1. Ca3SeC3 in P-6m2, -2.25% uniaxial strain along [0001]: SevenNet-l3i5 (machine-learned potential) lowest Γ-point phonon frequency excluding acoustic modes (imaginary reported as negative) 80.96 cm-1
2. V2MoWO10 in P-4: LDA+SOC (remark: not the ground state) maximum atom-resolved spin moment 0.726 μ_B, maximum magnitude of the site-projected orbital moment 0.042 μ_B